DFT results

Within HSE12s, pyrochlore Y$_{2}$V$_{2}$O$_{7}$ is found to have a largest single-site spin moment (m$_{max}$) of 0.901 μ_B.
Within HSE06 hybrid DFT, trigonal Ba1 Fe1 I1 O6 (No. 149) (remark: not the ground state) is found to have a largest single-site spin moment (m$_{max}$) of 4.173 μ_B.
Within DD-RSH-CAM, substitutional Pd on the Ni site (site 1 of 2) in kagome-staircase Ni$_{3}$V$_{2}$O$_{8}$ (1 of 6 replaced) is found to have a largest single-site spin moment (m$_{max}$) of 1.834 μ_B.
An atomically thin sheet of trigonal I6 Mg2 Mn1 (No. 162) (layer number N = 1) was studied in LDA+U, where its largest single-site spin moment (m$_{max}$) equals 4.553 μ_B.
Within DFT (PBEsol), trigonal Fe1 Hg6 Se18 Zn11 (No. 157) (remark: doubtful: the moment doesn't fit the electron count, so bands are partly filled on this k-mesh) is found to have a largest single-site spin moment (m$_{max}$) of 3.232 μ_B.
A sheet of Li2ReBr6 (P-31m) (1 layer) was studied in r2SCAN+rVV10 (remark: not the ground state), where its largest single-site spin moment (m$_{max}$) equals 2.208 μ_B.
Within r2SCAN meta-GGA, the (110) surface plane of orthorhombic Co2 Ni1 Rb2 S4 (No. 69) (4.9 Å thick layer) is found to have a largest single-site spin moment (m$_{max}$) of 1.867 μ_B.
Within r2SCAN+rVV10, rhombohedral Ba1 Co1 O8 Se2 (No. 148) is found to have a largest single-site spin moment (m$_{max}$) of 2.666 μ_B.
Within DFT (PBEsol), the (010) surface plane of monoclinic Cu1 O3 V1 (No. 8) (7.8 Å thick layer) is found to have a largest single-site spin moment (m$_{max}$) of 0.395 μ_B.
monoclinic Cr1 F6 Ga1 In1 (No. 5) was studied in DFT (PBEsol), where its largest single-site spin moment (m$_{max}$) equals 3.226 μ_B.
Within r2SCAN meta-GGA, the (001) surface plane of monoclinic Cu1 F6 Zr1 (No. 12) (4.1 Å thick layer) is found to have a largest single-site spin moment (m$_{max}$) of 0.798 μ_B.
A neutral interstitial H atom in monoclinic Cd2 Te5 Zn3 (No. 8) (simulation box of 30 atoms) was studied in HSE06 hybrid DFT (remark: doubtful: two programs disagree under PBEsol), where its largest single-site spin moment (m$_{max}$) equals 0.431 μ_B.